VPtSSe3 (space group P3m1) was studied in MACE-MPA-0 (machine-learned potential) (remark: doubtful: it includes the strain energy of another functional's geometry), where its formation energy equals -0.51 eV per atom.

Within TPSS, cubic perovskite BFO (remark: doubtful: it includes the strain energy of another functional's geometry) is found to have a formation energy of -1.13 eV per atom.

Within GGA-PBE, Ru3Rh2 (space group C2/m) is found to have a formation energy of 0.00 eV per atom.

K3Mo2Cl9 (space group P63/mmc) was studied in GGA-PBE, where its formation energy equals -1.40 eV per atom.

Within SevenNet-l3i5 (machine-learned potential), VGa3 (space group Pm-3n) (remark: not the ground state) is found to have a formation energy of 0.02 eV per atom.

Within GGA-PBEsol, Ge2TiZrO6 (space group P4/mmm) is found to have a formation energy of -2.06 eV per atom.

Within DFT-LDA, PbMgSSe (space group Amm2) is found to have a formation energy of -0.71 eV per atom.

Li2Ga5 (space group P4/mbm) was studied in MS2 (remark: doubtful: it includes the strain energy of another functional's geometry), where its formation energy equals -0.18 eV per atom.

Pb2ZrGeO6 (space group I4mm) (Amm2 configuration, 100% heteroatomic pairs) was studied in LAK (remark: doubtful: it includes the strain energy of another functional's geometry), where its formation energy equals -2.26 eV per atom.

Within rev-vdW-DF2, TaReSe4 (space group P2/m) is found to have a formation energy of -0.45 eV per atom.

Mo4FeSe8 (space group F-43m) was studied in r2SCAN meta-GGA (remark: doubtful: it includes the strain energy of another functional's geometry), where its formation energy equals -0.59 eV per atom.

TaNbBi2 (space group C2) was studied in GGA-PBEsol, where its formation energy equals 0.45 eV per atom.